Within HSE06 on r2SCAN geometries, an O atom (of a hydroxyl; neighbours Zn at 2.02 Å (which has 4 O), In at 2.19 Å (6 O); H at 0.993 Å; 0.99 Å from the defect) at interstitial H (charge -1; as a hydroxyl; nearest metals Zn at 2.5 Å, Zn at 2.5 Å, Zn at 2.6 Å, In at 2.6 Å and In at 2.6 Å) in amorphous In-Zn-O with In:Zn = 1:1 (remark: such values missed their lab check; a learned potential made the glass; metals trap two of the electrons, and in HSE06 such forms are almost never as stable as charge +1) is found to have a quadrupole coupling C_Q of ¹⁷O of -5.67 MHz and a field-gradient asymmetry η of 0.55.

An O atom (bonded to 3 In and 1 Zn; 2.82 Å from the defect) at an O vacancy (charge 0; the missing O was bonded to 3 In and 1 Zn; nearest metals In at 1.8 Å, Zn at 1.8 Å, In at 2.2 Å, In at 2.9 Å and Zn at 3.7 Å) in a-InGaZnO (In:Ga:Zn = 1:1:2) was studied in HSE06 on r2SCAN geometries (remark: such values missed their lab check; a learned potential made the glass), where its quadrupole coupling C_Q of ¹⁷O equals 3.90 MHz.

Within DFT (r2SCAN), an O atom (bonded to 2 Ga and 1 Zn at 1.83 to 1.97 Å) in low-density amorphous structure of InGaZnO4 at 5.53 grams per cubic centimetre (pristine, quenched model 2) (remark: such values missed their lab check; a learned potential made the glass) is found to have a quadrupole coupling C_Q of ¹⁷O of 5.59 MHz and a field-gradient asymmetry η of 0.36.

Within DFT (r2SCAN), an O atom (bonded to 2 Ga and 1 Zn; 2.76 Å from the defect) at interstitial H (charge -1; as a hydroxyl; nearest metals Zn at 2.4 Å, Ga at 2.5 Å, Zn at 2.5 Å, Zn at 2.5 Å and Ga at 3.0 Å) in amorphous Ga-Zn oxide (Ga:Zn = 1:2) (remark: such values missed their lab check; a learned potential made the glass; metals trap two of the electrons, and in HSE06 such forms are almost never as stable as charge +1) is found to have a quadrupole coupling C_Q of ¹⁷O of 5.00 MHz and a field-gradient asymmetry η of 0.72.

Within DFT (r2SCAN), an O atom (bonded to 3 Ga; 2.99 Å from the defect) at interstitial H (charge +1; as a hydroxyl; nearest metals Ga at 2.4 Å, Ga at 2.5 Å, Ga at 2.7 Å, Ga at 3.1 Å and Ga at 3.3 Å) in amorphous-phase Ga2O3 (remark: such values missed their lab check; a learned potential made the glass; includes a lasting rearrangement of the glass) is found to have a quadrupole coupling C_Q of ¹⁷O of 5.95 MHz and a field-gradient asymmetry η of 0.63.

Within LAK on r2SCAN geometries, an O atom (neighbours In at 2.14 Å (which has 5 O), In at 2.18 Å (5 O), In at 2.28 Å (6 O), In at 2.33 Å (6 O); 2.43 Å from the defect) at interstitial H (charge -1; as H on metal; nearest metals In at 1.9 Å, In at 1.9 Å, In at 2.1 Å, In at 3.0 Å and In at 3.2 Å) in amorphous In-Zn-O with In:Zn = 5:1 (remark: such values missed their lab check; a learned potential made the glass; usually not the lowest form at this charge) is found to have a quadrupole coupling C_Q of ¹⁷O of 2.35 MHz and a field-gradient asymmetry η of 0.32.

Within LAK on r2SCAN geometries, an O atom (bonded to 1 In, 2 Ga and 1 Zn; 2.13 Å from the defect) at interstitial H (charge -1; as H on metal; nearest metals In at 1.7 Å, In at 2.0 Å, Ga at 2.6 Å, Ga at 2.7 Å and Ga at 3.5 Å) in a-InGaZnO (In:Ga:Zn = 3:2:1) (remark: such values missed their lab check; a learned potential made the glass; usually not the lowest form at this charge) is found to have a quadrupole coupling C_Q of ¹⁷O of -3.36 MHz.

An O atom (bonded to 2 In and 1 Ga; 2.87 Å from the defect) at interstitial H (charge +1; as a hydroxyl; nearest metals Ga at 2.3 Å, Zn at 2.5 Å, In at 2.7 Å, Ga at 2.7 Å and Zn at 2.8 Å) in a-InGaZnO (In:Ga:Zn = 2:1:1) was studied in HSE06 on r2SCAN geometries (remark: such values missed their lab check; a learned potential made the glass), where its quadrupole coupling C_Q of ¹⁷O equals 5.56 MHz.

Within LAK on r2SCAN geometries, an O atom (bonded to 2 In and 1 Ga; 3.16 Å from the defect) at interstitial H (charge -1; as a hydroxyl; nearest metals Ga at 2.4 Å, In at 2.6 Å, In at 2.7 Å, Zn at 3.3 Å and In at 3.6 Å) in a-InGaZnO (In:Ga:Zn = 3:1:2) (remark: such values missed their lab check; a learned potential made the glass; it may ionize in a larger cell; metals trap two of the electrons, and in HSE06 such forms are almost never as stable as charge +1) is found to have a quadrupole coupling C_Q of ¹⁷O of 5.34 MHz.

Within LAK on r2SCAN geometries, an O atom (bonded to 3 In and 1 Ga; to 2 In and 1 Ga without the defect; 2.83 Å from the defect) at an O vacancy holding one H (charge +1; as H on metal; the missing O was bonded to 3 In and 1 Ga; nearest metals In at 2.1 Å, Ga at 2.1 Å, In at 2.4 Å, In at 2.6 Å and In at 3.3 Å) in amorphous In-Ga-O with In:Ga = 2:1 (remark: such values missed their lab check; a learned potential made the glass) is found to have a quadrupole coupling C_Q of ¹⁷O of 4.22 MHz.

An O atom (bonded to 3 In; 3.41 Å from the defect) at an O vacancy holding one H (charge +1; as H on metal; the missing O was bonded to 4 In; nearest metals In at 2.0 Å, In at 2.1 Å, In at 2.4 Å, In at 2.4 Å and In at 3.7 Å) in amorphous-phase In2O3 was studied in HSE06 on r2SCAN geometries (remark: such values missed their lab check; a learned potential made the glass), where its quadrupole coupling C_Q of ¹⁷O equals 3.94 MHz.

Within DFT (r2SCAN), an O atom (bonded to 1 In and 2 Zn; to 1 In and 3 Zn without the defect; 1.78 Å from the defect) at interstitial H (charge -1; as a hydroxyl; nearest metals In at 2.3 Å, Zn at 2.5 Å, In at 2.6 Å, Zn at 2.8 Å and In at 2.9 Å) in a-InGaZnO (In:Ga:Zn = 4:2:3) (remark: such values missed their lab check; a learned potential made the glass; metals trap two of the electrons, and in HSE06 such forms are almost never as stable as charge +1; includes a lasting rearrangement of the glass) is found to have a quadrupole coupling C_Q of ¹⁷O of 3.60 MHz and a field-gradient asymmetry η of 0.69.

Within DFT (r2SCAN), an O atom (bonded to 3 In and 1 Zn; 2.36 Å from the defect) at an O vacancy (charge 0; the missing O was bonded to 3 In; nearest metals In at 2.0 Å, Zn at 2.2 Å, In at 2.4 Å, In at 2.5 Å and In at 2.9 Å) in amorphous In-Ga-Zn oxide (In:Ga:Zn = 5:1:3) (remark: such values missed their lab check; a learned potential made the glass; the structure isn't a minimum in HSE06; it may ionize in a larger cell) is found to have a quadrupole coupling C_Q of ¹⁷O of 1.89 MHz and a field-gradient asymmetry η of 0.15.

Within HSE06 on r2SCAN geometries, an O atom (bonded to 3 Ga at 1.86 to 1.89 Å) in amorphous In-Ga-O with In:Ga = 1:5 (pristine, quenched model 2) (remark: such values missed their lab check; a learned potential made the glass) is found to have a quadrupole coupling C_Q of ¹⁷O of 5.16 MHz.

An O atom (bonded to 4 Zn at 1.89 to 1.98 Å) in amorphous Ga-Zn oxide (Ga:Zn = 1:5) (defect-free, quenched sample 2) was studied in HSE06 on r2SCAN geometries (remark: such values missed their lab check; a learned potential made the glass), where its quadrupole coupling C_Q of ¹⁷O equals -1.66 MHz.

An O atom (bonded to 1 In and 3 Zn; 3.98 Å from the defect) at interstitial H (charge -1; as H on metal; nearest metals Zn at 1.7 Å, In at 2.0 Å, Zn at 3.0 Å, In at 3.0 Å and Zn at 3.5 Å) in a-InGaZnO (In:Ga:Zn = 2:1:3) was studied in LAK on r2SCAN geometries (remark: such values missed their lab check; a learned potential made the glass; usually not the lowest form at this charge), where its quadrupole coupling C_Q of ¹⁷O equals 2.96 MHz.

Within HSE06 on r2SCAN geometries, an O atom (bonded to 1 In and 2 Ga at 1.82 to 2.25 Å) in amorphous In-Ga-O with In:Ga = 3:1 (pristine, quenched model 2) (remark: such values missed their lab check; a learned potential made the glass) is found to have a quadrupole coupling C_Q of ¹⁷O of 5.50 MHz.

Within HSE06 on r2SCAN geometries, an O atom (bonded to 2 In, 1 Ga and 1 Zn; to 1 In, 1 Ga and 2 Zn without the defect; 2.71 Å from the defect) at interstitial H (charge +1; as a hydroxyl; nearest metals Zn at 2.5 Å, In at 2.6 Å, Ga at 2.7 Å, In at 2.8 Å and Zn at 2.9 Å) in a-InGaZnO (In:Ga:Zn = 1:1:4) (remark: such values missed their lab check; a learned potential made the glass) is found to have a quadrupole coupling C_Q of ¹⁷O of 2.36 MHz.

Within LAK on r2SCAN geometries, an O atom (bonded to 3 In and 1 Zn at 1.99 to 2.35 Å) in amorphous In-Zn-O with In:Zn = 1:2 (pristine, quenched model 2) (remark: such values missed their lab check; a learned potential made the glass) is found to have a quadrupole coupling C_Q of ¹⁷O of 2.08 MHz.

An O atom (bonded to 1 In and 2 Ga; 2.55 Å from the defect) at interstitial H (charge -1; as H on metal; nearest metals Ga at 1.8 Å, Zn at 1.9 Å, In at 2.0 Å, Ga at 3.3 Å and Zn at 3.7 Å) in a-InGaZnO (In:Ga:Zn = 2:2:1) was studied in LAK on r2SCAN geometries (remark: such values missed their lab check; a learned potential made the glass; usually not the lowest form at this charge), where its quadrupole coupling C_Q of ¹⁷O equals 3.34 MHz.

An O atom (bonded to 2 In and 2 Zn at 2.00 to 2.16 Å) in amorphous In-Zn-O with In:Zn = 1:3 (pristine, quenched model 1) was studied in r2SCAN with semicore states (remark: such values missed their lab check; a learned potential made the glass), where its quadrupole coupling C_Q of ¹⁷O equals -1.24 MHz.

An O atom (bonded to 1 In and 3 Zn; 3.42 Å from the defect) at interstitial H (charge -1; as H on metal; nearest metals In at 1.9 Å, In at 2.0 Å, Zn at 3.1 Å, Zn at 3.3 Å and Zn at 3.5 Å) in a-InGaZnO (In:Ga:Zn = 2:1:2) was studied in DFT (r2SCAN) (remark: such values missed their lab check; a learned potential made the glass; usually not the lowest form at this charge; includes a lasting rearrangement of the glass), where its quadrupole coupling C_Q of ¹⁷O equals -2.62 MHz and its field-gradient asymmetry η equals 0.86.

An O atom (bonded to 1 In and 2 Ga; to 2 In and 2 Ga without the defect; 2.35 Å from the defect) at an O vacancy (charge +2; the missing O was bonded to 3 In and 1 Ga; nearest metals In at 2.2 Å, Ga at 2.3 Å, In at 2.5 Å, In at 2.6 Å and Ga at 3.8 Å) in amorphous In-Ga-O with In:Ga = 1:1 was studied in DFT (r2SCAN) (remark: such values missed their lab check; a learned potential made the glass), where its quadrupole coupling C_Q of ¹⁷O equals 4.18 MHz and its field-gradient asymmetry η equals 0.76.

Within LAK on r2SCAN geometries, an O atom (bonded to 2 Ga and 1 Zn; 3.94 Å from the defect) at an O vacancy holding one H (charge +1; as H on metal; the missing O was bonded to 1 In, 1 Ga and 1 Zn; nearest metals Ga at 1.7 Å, Zn at 1.9 Å, In at 2.9 Å, Zn at 3.5 Å and Ga at 3.5 Å) in amorphous In-Ga-Zn oxide (In:Ga:Zn = 1:2:1) (remark: such values missed their lab check; a learned potential made the glass; includes a lasting rearrangement of the glass) is found to have a quadrupole coupling C_Q of ¹⁷O of 4.08 MHz.